Computed values

HfPd$_3$Zn$_2$ (P-3m1, #164) was studied in r2SCAN, where its electron occupation of the 5d subshell per hafnium atom equals 3.0, its mean energy of the filled hafnium 5d states measured from the Fermi level equals -3.20 eV, its electron occupation of the 4d subshell per palladium atom equals 9.4, its mean energy of the filled palladium 4d states measured from the Fermi level equals -3.66 eV, its electron occupation of the 3d subshell per zinc atom equals 10 and its mean energy of the filled zinc 3d states measured from the Fermi level equals -7.43 eV.
Sc$_4$SnCBi (Cmcm, #63) was studied in r2SCAN, where its electron occupation of the 2p subshell per carbon atom equals 3.5, its mean energy of the filled carbon 2p states measured from the Fermi level equals -3.19 eV, its electron occupation of the 6s subshell per bismuth atom equals 1.7, its mean energy of the filled bismuth 6s states measured from the Fermi level equals -11.77 eV, its electron occupation of the 6p subshell per bismuth atom equals 4.0 and its mean energy of the filled bismuth 6p states measured from the Fermi level equals -3.29 eV.